| Formula | Space group | Theory | Result |
|---|---|---|---|
| Nb7Ir6 | R-3m | PBEsol | second-order elastic constant C33 469.2 GPa; second-order elastic constant C44 97.70 GPa; ν (Hill average) 0.295; aggregate compressional wave velocity VP 5.568 km s⁻¹; S-wave velocity of the polycrystalline material 3.002 km s⁻¹; θD from the mean sound velocity 394.3 K |
| Sc2PTe2 | R-3m | rVV10 | second-order elastic constant C33 43.83 GPa; second-order elastic constant C44 16.25 GPa; ν (Hill average) 0.339 |
| Sc8Ta | I4/mmm | PBEsol | second-order elastic constant C33 82.71 GPa; second-order elastic constant C44 41.25 GPa; ν (Hill average) 0.304; aggregate compressional wave velocity VP 4.759 km s⁻¹; S-wave velocity of the polycrystalline material 2.525 km s⁻¹; θD from the mean sound velocity 297.5 K |
| Nb2Rh3Zn | P4/mmm | PBEsol | second-order elastic constant C33 309.2 GPa; second-order elastic constant C44 107.5 GPa; ν (Hill average) 0.338; aggregate compressional wave velocity VP 5.618 km s⁻¹; S-wave velocity of the polycrystalline material 2.781 km s⁻¹; θD from the mean sound velocity 379.9 K |
| ScAu4 | I4/m | PBEsol | second-order elastic constant C33 202.3 GPa; second-order elastic constant C44 74.52 GPa; ν (Hill average) 0.352; aggregate compressional wave velocity VP 3.745 km s⁻¹; S-wave velocity of the polycrystalline material 1.791 km s⁻¹; θD from the mean sound velocity 232.2 K |
| Zr4AuAg | P4/mmm | PBEsol | second-order elastic constant C33 149.7 GPa; second-order elastic constant C44 70.98 GPa; ν (Hill average) 0.341; aggregate compressional wave velocity VP 4.467 km s⁻¹; S-wave velocity of the polycrystalline material 2.194 km s⁻¹; θD from the mean sound velocity 267.9 K |
| CsRb2Au3Sb2 | R-3m | PBEsol | second-order elastic constant C33 40.68 GPa; second-order elastic constant C44 11.20 GPa; maximum phonon frequency at Γ (simulation cell) 189.4 cm-1; ν (Hill average) 0.296; aggregate compressional wave velocity VP 2.116 km s⁻¹; S-wave velocity of the polycrystalline material 1.140 km s⁻¹ |
| RbNa2Au3Sb2 | R-3m | SOGGA11 | second-order elastic constant C33 39.72 GPa; second-order elastic constant C44 18.06 GPa; maximum phonon frequency at Γ (simulation cell) 194.9 cm-1; ν (Hill average) 0.238; aggregate compressional wave velocity VP 2.468 km s⁻¹; S-wave velocity of the polycrystalline material 1.446 km s⁻¹ |
| Zr8Cu | I4/mmm | PBEsol | second-order elastic constant C33 106.6 GPa; second-order elastic constant C44 43.14 GPa; ν (Hill average) 0.398; aggregate compressional wave velocity VP 4.252 km s⁻¹; S-wave velocity of the polycrystalline material 1.748 km s⁻¹; θD from the mean sound velocity 213.6 K |
| Hf6CO2 | P-31m | r2SCAN | second-order elastic constant C33 315.7 GPa; second-order elastic constant C44 74.31 GPa; ν (Hill average) 0.296; aggregate compressional wave velocity VP 4.706 km s⁻¹; S-wave velocity of the polycrystalline material 2.531 km s⁻¹; θD from the mean sound velocity 337.0 K |
| Sc2HfRu3 | P4/mmm | PBEsol | second-order elastic constant C33 306.5 GPa; second-order elastic constant C44 61.42 GPa; ν (Hill average) 0.305; aggregate compressional wave velocity VP 5.319 km s⁻¹; S-wave velocity of the polycrystalline material 2.816 km s⁻¹; θD from the mean sound velocity 371.2 K |
| Ti4CoCu3 | I4mm | PBEsol | second-order elastic constant C33 191.5 GPa; second-order elastic constant C44 90.27 GPa; ν (Hill average) 0.324; aggregate compressional wave velocity VP 5.862 km s⁻¹; S-wave velocity of the polycrystalline material 2.991 km s⁻¹; θD from the mean sound velocity 418.4 K |
| MgLaPt | P4/nmm | PBEsol | second-order elastic constant C33 89.41 GPa; second-order elastic constant C44 23.70 GPa; ν (Hill average) 0.396; aggregate compressional wave velocity VP 3.424 km s⁻¹; S-wave velocity of the polycrystalline material 1.421 km s⁻¹; θD from the mean sound velocity 168.6 K |
| RbMgIrCl6 | P312 | PBEsol | second-order elastic constant C33 23.47 GPa; second-order elastic constant C44 7.07 GPa; ν (Hill average) 0.304; aggregate compressional wave velocity VP 3.047 km s⁻¹; S-wave velocity of the polycrystalline material 1.617 km s⁻¹; θD from the mean sound velocity 177.7 K |
| Sc6RuP2 | P-62m | PBEsol | second-order elastic constant C33 132.9 GPa; second-order elastic constant C44 68.77 GPa; ν (Hill average) 0.301; aggregate compressional wave velocity VP 6.012 km s⁻¹; S-wave velocity of the polycrystalline material 3.208 km s⁻¹; θD from the mean sound velocity 402.9 K |
| ordered AlAs0.25Sb0.75 | I-42m | PBEsol | second-order elastic constant C33 85.86 GPa; second-order elastic constant C44 39.57 GPa; maximum phonon frequency at Γ (simulation cell) 346.7 cm-1; ν (Hill average) 0.273; empirical-model Hv 4.662 GPa; aggregate compressional wave velocity VP 4.899 km s⁻¹ |